DFT results

According to r2SCAN+rVV10, a 4-atom Re cluster on monolayer WSe2 (lowest heaped or upright form) has a closest Re···Re contact within the cluster of 2.21 Å, a nearest-neighbour distance to surface Se of 2.36 Å, a cluster charge by Bader (QTAIM) partitioning of 0.63 e, a cluster net spin magnetic moment from Hirshfeld analysis of 1.6 μB and a cluster/support interaction energy with the isolated cluster kept at its adsorbed geometry (positive for attraction) of 3.86 eV.